[GGA-PBEsol] Te4 V1 Zr1, isolated sheet: electronic density of states near the Fermi level (within about 0.4 eV) = 0.649 states/eV per atom, near-EF spin polarization = 40.21 %, largest atomic spin magnetic moment = 1.394 μB
[r²SCAN] hexagonal B2 Ga1 In1 Nb4 (space group P-6m2): electronic density of states near the Fermi level (within about 0.4 eV) = 0.313 states/eV per atom
[GGA-PBEsol] orthorhombic Cu1 Mg1 Y1 (space group Pbcm), Mg-site In (In_Mg), 1 in 8: electronic density of states near the Fermi level (within about 0.4 eV) = 0.694 states/eV per atom
[HSE03] Mg2Pt5AsP (space group P4mm): electronic density of states near the Fermi level (within about 0.4 eV) = 0.227 states/eV per atom
[r²SCAN] hexagonal N5 Nb3 V2 (space group P-6m2), N-site O (O_N) (next to 3 Nb and 3 V), 1 in 20: electronic density of states near the Fermi level (within about 0.4 eV) = 0.137 states/eV per atom
[GGA-PBEsol] hexagonal C2 Ga1 Nb4 P1 (space group P-6m2): electronic density of states near the Fermi level (within about 0.4 eV) = 0.374 states/eV per atom
[r²SCAN] tetragonal Al3 Hf12 Zr1 (space group P4/mmm), neutral C interstitial defect (C_i), 32-atom cell: electronic density of states near the Fermi level (within about 0.4 eV) = 0.876 states/eV per atom
[N12-SX] B2 RuAl (space group Pm-3m): electronic density of states near the Fermi level (within about 0.4 eV) = 0.601 states/eV per atom
[rSCAN] trigonal In1 Sb4 Te7 (space group P-3m1), neutral Te vacancy (V_Te) (site 4 of 4), 36-atom cell: electronic density of states near the Fermi level (within about 0.4 eV) = 0.272 states/eV per atom
[HSE] orthorhombic Cu2 Pt6 Zn1 (space group Fmmm): electronic density of states near the Fermi level (within about 0.4 eV) = 0.556 states/eV per atom
[r²SCAN] tetragonal In3 Zr1 (space group I4/mmm), neutral In vacancy (V_In) (site 1 of 2), 36-atom cell: electronic density of states near the Fermi level (within about 0.4 eV) = 0.454 states/eV per atom
[HSE] trigonal Co3 Fe2 Ge1 (space group P-3m1), Fe-site Cr (Cr_Fe) (site 2 of 3), 1 in 12: electronic density of states near the Fermi level (within about 0.4 eV) = 0.136 states/eV per atom, near-EF spin polarization = 85.04 %, M_tot per cell = 64 μB, largest atomic spin magnetic moment = 3.325 μB
[r²SCAN] La3YGa4 (space group P4/mmm), neutral C interstitial, 32-atom cell: electronic density of states near the Fermi level (within about 0.4 eV) = 0.557 states/eV per atom
[GGA-PBEsol] hexagonal Cu1 Ge1 Sc1 (space group P-62m): electronic density of states near the Fermi level (within about 0.4 eV) = 0.228 states/eV per atom
[r²SCAN] A15 Mo3Al (space group Pm-3n), Nb substituting for Al, 25% Nb (remark: doubtful: differences from other cells or methods may come from unequal k-meshes, smearings or other settings): electronic density of states near the Fermi level (within about 0.4 eV) = 0.519 states/eV per atom
[r²SCAN] tetragonal Ag3 Au1 (space group I4/mmm), neutral Ag vacancy (V_Ag) (site 1 of 2), 32-atom cell: electronic density of states near the Fermi level (within about 0.4 eV) = 0.257 states/eV per atom
[HISS] cubic Bi1 Cu4 Mg1 (space group F-43m), Bi-site Sn (Sn_Bi), 25% Sn: electronic density of states near the Fermi level (within about 0.4 eV) = 0.250 states/eV per atom
[r²SCAN] monoclinic Co1 Fe5 Ge6 (space group P2/m), Ge-site Sn (Sn_Ge) (next to 2 Co and 4 Fe), 1 in 12 (remark: doubtful: the cells may be in different spin or electronic states, so their differences needn't come from the stated change): electronic density of states near the Fermi level (within about 0.4 eV) = 0.597 states/eV per atom, near-EF spin polarization = -18.34 %, M_tot per cell = 25.8 μB, largest atomic spin magnetic moment = 2.514 μB
[GGA-PBEsol] La8IrPt5 (space group I-4), neutral Pt-on-La antisite (next to 3 Pt), 28-atom cell: electronic density of states near the Fermi level (within about 0.4 eV) = 0.737 states/eV per atom
[r²SCAN] cubic Ga3 Y1 (space group Pm-3m), neutral Ga vacancy (V_Ga), 32-atom cell (remark: doubtful): electronic density of states near the Fermi level (within about 0.4 eV) = 0.369 states/eV per atom
[SOGGA] HfZr4C5 (space group I4/mmm): electronic density of states near the Fermi level (within about 0.4 eV) = 0.145 states/eV per atom
[HISS] tetragonal Nb1 Ni2 Rh1 (space group P4/mmm): electronic density of states near the Fermi level (within about 0.4 eV) = 0.338 states/eV per atom
[rev-vdW-DF2] tetragonal Ag1 Rh3 Sb4 Sr2 (space group P-4m2): electronic density of states near the Fermi level (within about 0.4 eV) = 0.593 states/eV per atom
[GGA-PBEsol] Ca2Pt3AuGe4 (space group C222), In substituting for Ge (site 1 of 3), 1 in 12: electronic density of states near the Fermi level (within about 0.4 eV) = 0.433 states/eV per atom
[GGA-PBEsol] tetragonal Co3 Fe1 Sc4 (space group I4/mmm), Co-site Rh (Rh_Co) (site 1 of 2), 1 in 12: electronic density of states near the Fermi level (within about 0.4 eV) = 0.794 states/eV per atom
[GGA-PBEsol] monoclinic Ba2 O6 Y1 Zr1 (space group C2/m), neutral Zr on the Ba site (Zr_Ba), 30-atom cell: electronic density of states near the Fermi level (within about 0.4 eV) = 0.574 states/eV per atom
[HISS] Pt2Ag (space group P3): electronic density of states near the Fermi level (within about 0.4 eV) = 0.498 states/eV per atom
[HSE] hexagonal Al3 Sc3 Si2 Zn1 (space group P-62m), Zn-site Au (Au_Zn), 16.7% Au: electronic density of states near the Fermi level (within about 0.4 eV) = 0.368 states/eV per atom
[LDA] CoPdNi2Te6 (space group R3), Cu substituting for Ni (next to 1 Pd and 6 Te), 1 in 6: electronic density of states near the Fermi level (within about 0.4 eV) = 0.608 states/eV per atom
[r²SCAN+SOC] Ta4VMoC4 (space group P-1): electronic density of states near the Fermi level (within about 0.4 eV) = 0.539 states/eV per atom
[optB86b-vdW] trigonal Al1 C1 Nb1 W1 (space group P-3m1), Al-site Hg (Hg_Al), 1 in 8: electronic density of states near the Fermi level (within about 0.4 eV) = 0.427 states/eV per atom
[GGA-PBEsol] cubic Co4 Hf1 Sc1 (space group F-43m), neutral Hf vacancy (V_Hf), 24-atom cell: electronic density of states near the Fermi level (within about 0.4 eV) = 1.280 states/eV per atom, near-EF spin polarization = -28.76 %, M_tot per cell = 8.812 μB, largest atomic spin magnetic moment = 0.756 μB